Simulation summary

At the SevenNet-0 (machine-learned potential) level, CaNbO3 in R-3c shows a formation energy of -2.75 eV per atom.
According to HSE, Al1 As1 Ca1 in I4/mmm has a formation energy of -0.66 eV per atom.
According to r²SCAN, As2 Pd1 Pt1 Sr2 in Pc has a formation energy of -1.13 eV per atom.
At the rVV10 level, Hg6 S1 Se5 in C2 shows a formation energy of -0.15 eV per atom.
According to GGA-PBEsol, Cu1 In1 Zr1 in F-43m has a formation energy of -0.27 eV per atom.
At the PET-OMat-S (machine-learned potential) level, Al2 S2 Se2 Zn1 in P2 shows a formation energy of -0.91 eV per atom.
According to HSE, ordered Cd0.6Zn0.4Se0.2S0.6Te0.2 in Cm has a formation energy of -0.76 eV per atom.
At the SCAN level, Al1 Ga2 P2 Sb1 in I-4m2 shows a formation energy of -0.39 eV per atom.
According to HSE, Ag1 Au2 In2 Sn1 in P-4m2 has a formation energy of -0.15 eV per atom.
According to PET-OMAD-S (machine-learned potential), TiNbCu3Al3 in P4mm has a formation energy of -0.14 eV per atom.
At the HSE level, ordered La2Al2Se0.5S0.5 in C2/m shows a formation energy of -1.27 eV per atom.
According to PET-OMAD-S (machine-learned potential), NaCaTeI in R3m has a formation energy of -1.44 eV per atom.
According to AM05, Ir1 Zr1 in Cmcm (remark: doubtful: it includes the strain energy of another functional's geometry) has a formation energy of -0.74 eV per atom.
At the r²SCAN level, Mg3 Rh1 Si2 Y3 in P-62m shows a formation energy of -0.70 eV per atom.
At the optPBE-vdW level, Au1 Cl1 S1 in P-1 shows a formation energy of -0.31 eV per atom.
At the LDA level, Ag2GaInS4 in I-4 shows a formation energy of -0.54 eV per atom.
According to r²SCAN, Ag1 O1 P2 Y2 in C2/m has a formation energy of -1.84 eV per atom.
At the GGA-PBEsol level, Ba2 Hf1 O6 Pd1 in Fm-3m shows a formation energy of -2.55 eV per atom.
According to r²SCAN-L, Al3 Ga3 In1 P7 in R3m (remark: doubtful: it includes the strain energy of another functional's geometry) has a formation energy of -0.56 eV per atom.
At the WC level, YZrLi2 in Fm-3m shows a formation energy of 0.33 eV per atom.
According to GGA-PBEsol, C1 Cs1 F1 O3 Sn1 in P-6m2 has a formation energy of -1.78 eV per atom.
According to LDA, Ga1 Ir1 N1 Sr2 in P4/mmm has a formation energy of -0.74 eV per atom.
According to optB88-vdW, Al4 Hf2 La1 in I4/mmm has a formation energy of -0.42 eV per atom.
According to TPSS, ordered Al0.8Ga0.2 in I4/m has a formation energy of 0.01 eV per atom.
At the r²SCAN level, PbSnS2 in R-3m shows a formation energy of -0.55 eV per atom.
According to GGA-PBEsol, Si1 Ta1 Zr1 in P-62m has a formation energy of -0.70 eV per atom.
At the MACE-MPA-0 (machine-learned potential) level, Cd1 Hf1 N2 in R-3m shows a formation energy of -0.81 eV per atom.
According to GGA-PBEsol, Cr1 Mo1 Ta4 Ti4 in P-1 has a formation energy of -0.01 eV per atom.
At the r²SCAN+D3(BJ) level, C1 N1 V2 Zr2 in P2/m shows a formation energy of -0.91 eV per atom.
At the GGA-PBEsol level, MgPdAu6 in I4/mmm shows a formation energy of -0.26 eV per atom.
Measurements on GaP (cubic, F-43m) find a formation enthalpy of -102 kJ/mol. At the HSE level, rock-salt gallium monophosphide in Fm-3m shows a formation energy of -0.01 eV per atom.
At the r²SCAN level, As1 Br6 K2 Tl1 in R3 shows a formation energy of -1.27 eV per atom.